{"compound": "clean Ru(0001)", "system": "reaction Hf(NMe2)4 → Hf(NMe2)3* + NMe2* (Hf(NMe2)4 = tetrakis(dimethylamido)hafnium) at a full inhibitor layer of hexafluoroacetylacetone (enol) (bound by Hhfac → C5HO2F6* + ½ H2; 2.5 per nm²), supercell area of 1.57 nm²", "method": "r²SCAN+rVV10", "remark": "an unconfirmed saddle; the inhibitors move aside, over an unknown barrier", "Bader charge of the reacting Ru atom at the transition state [e]": 0.15, "Bader charge of the reacting Hf atom at the transition state [e]": 2.37, "Bader charge of the reacting N atom at the transition state [e]": -1.11}